Calculated properties

When Sn_{Sb} in NaGeSb [#186] (1 in 8) is calculated with PBEsol, the calculated gap between filled and empty levels is 0.000 eV. When BeCd2SeTe2 (100) [#119] (10.6 Å film) is calculated with HSE06, the ionization potential is 5.60 eV. We ran HISS+SOC on SrZnBiSb (100) [#139] (4.5 Å film) and found that its calculated band gap is 0.70 eV. When a 2D sheet of Hf3Zr2S6Te4 [#8] (2 layers) is calculated with r2SCAN+D3(BJ), the cleavage energy is 0.32 J/m2. When Cu substituting for Ni in SrNi2Ge [P63/mmc] (1 in 16) is calculated with r2SCAN+rVV10, the density of states within about 0.4 eV of the Fermi level is 0.555 states/eV per atom. We ran mBEEF on Cl_{Se} (next to 6 La) in La4YSe5 [#139] (1 in 25) (remark: doubtful: it includes the strain energy of another functional's geometry) and found that its substitution energy is 0.73 eV. When Zr4TaC4 [#87] is calculated with SevenNet-0 (machine-learned potential), the shear modulus (Hill average) is 90.36 GPa, the Young's modulus (Hill average) is 235.9 GPa, the elastic constant C11 is 358.9 GPa, the elastic constant C12 is 133.4 GPa, the elastic constant C13 is 96.37 GPa and the elastic constant C33 is 449.7 GPa. When KAsSeO6 (11-20) [#149] (7.3 Å film) is calculated with PBEsol, the surface energy is 0.57 J/m2. We ran HSE06 on AuAgCuIn3 (110) [#12] (4.7 Å film) (remark: doubtful: it includes the strain energy of another functional's geometry) and found that its surface energy is 0.55 J/m2. We ran r2SCAN on Ni8In (100) [#139] (7.6 Å film) and found that its density of states within about 0.2 eV of the Fermi level is 1.172 states/eV per atom, its spin polarisation near the Fermi level is -68.67 % and its largest spin moment on one atom is 0.842 μB. When Mg2Hg2ZnCd3S8 [Pm] is calculated with MACE-MPA-0 (machine-learned potential), the bulk modulus is 52 GPa. We ran r2SCAN+rVV10 on Zn_{Pb} in alpha-PbO2 [#60] (1 in 8) and found that its substitution energy is 2.72 eV. We ran PBEsol on the (11-20) surface of BaTa2O6 [P-31m] (10.7 Å film) and found that its ionization potential is 7.14 eV. When YFeB [#129] is calculated with PBEsol, the magnetic moment is 0.27 μB/atom. We ran r2SCAN on Zn4S2SeTe [#25] and found that its calculated widest gap near the Fermi level is 1.486 eV and its calculated gap between filled and empty levels is 1.486 eV. We ran vdW-DF-C09 on V substituting for Ge (site 1 of 2) in GeS2 [Fdd2] (1 in 12) (remark: doubtful: it includes the strain energy of another functional's geometry) and found that its substitution energy is -0.82 eV.